## AgF$_{6}$Na [R-3]
r2SCAN+SOC results
average volume per atom: 14 Å3/atom

## BaIrO$_{6}$Rh [P312], +1% uniaxial strain along [0001]
HISS+SOC results
remark: doubtful
calculated smallest direct gap: 0.525 eV

## Co2CuAl [Fm-3m]
WC results
net magnetic moment μ: 0.3 μB per atom

## Eu4SeTe3 [R-3m]
hybrid DFT (HSE06) results
net magnetic moment μ: 3.5 μB per atom

## MgZnSi2O6 [I222]
DFT (r2SCAN) results
CBM effective mass: 0.49 mₑ

## Br$_{3}$ClLi$_{2}$Zn [Cm]
DFT (r2SCAN) results
calculated band gap: 4.4 eV

## Au$_{5}$In [R32]
DFT (PBEsol) results
heat of formation: -0.1 eV per atom

## CdInGaSe2Te2 [C2], at 1 GPa
DFT (r2SCAN) results
remark: without LO-TO splitting
highest Γ-point phonon frequency: 241 cm^-1

## CClO$_{2}$Si [C2/m]
DFT (PBEsol) results
static dielectric constant κ: 4

## BeCdGe$_{2}$P$_{4}$ [I-4]
GLLB-SC results
orientationally averaged effective hole mass (harmonic average): 0.258 mₑ

## Ag$_{2}$MgS$_{4}$Si [I-4]
DFT (PBEsol) results
remark: without LO-TO splitting
highest Γ-point phonon frequency: 488 cm^-1

## CdS$_{3}$Zn$_{2}$ [P3m1], +2.4% biaxial strain in the (11-20) plane
GLLB-SC results
CBM effective mass: 0.18 mₑ

## Ta3W6NbNi2 [Immm]
DFT (r2SCAN) results
minimum optical phonon frequency ω$_{min}$ at the Γ point (imaginary modes negative): 109.3 cm^-1

## AsBi$_{2}$PSc$_{4}$ [P2/m]
DFT (PBEsol) results
heat of formation: -1.1 eV per atom

## AlCdSSb [R3m]
DFT (r2SCAN) results
cell parameter a: 4.283 Å
c-axis lattice parameter: 20.65 Å
crystallographic density D$_{x}$: 4.453 g cm⁻³
average nearest-neighbor distance: 2.463 Å
mean S NN distance: 2.291 Å

## Al$_{2}$As$_{3}$Ga [P31m]
HLE17 results
calculated band gap: 1.5 eV

## Al$_{2}$GaNP$_{2}$ [Imm2]
r2SCAN+D3(BJ) results
remark: doubtful: it includes the strain energy of another functional's geometry
heat of formation: -0.7 eV per atom

## Ir$_{2}$NiSc$_{3}$ [Cmmm]
HSE12 results
calculated band gap: 0.0 eV

## FePt$_{4}$ [C2/m]
DFT (r2SCAN) results
net magnetic moment μ: 0.8 μB per atom

## Pb$_{2}$Se$_{4}$SnZn [Pm]
DFT (PBEsol) results
remark: doubtful
⟨ε$_{∞}$⟩: 10.48
directionally averaged long-wavelength refractive index: 3.238

## hexagonal niobium diboride, -0.8% biaxial strain in the (10-10) plane
DFT (r2SCAN) results
minimum optical phonon frequency ω$_{min}$ at the Γ point (imaginary modes negative): 426.2 cm^-1

## AlMo$_{2}$ [I4/mmm]
RPA@r2SCAN results
heat of formation: -0.1 eV per atom

## Cd$_{3}$PbS$_{3}$Te [P3m1]
optB88-vdW results
heat of formation: -0.6 eV per atom

## Ag2ScInS4 [I-4]
DFT (PBEsol) results
polycrystalline longitudinal elastic wave velocity v$_{l}$: 4.229 km/s
aggregate shear-wave velocity V$_{S}$: 1.608 km/s
θ$_{D}$ from the mean sound velocity: 189.6 K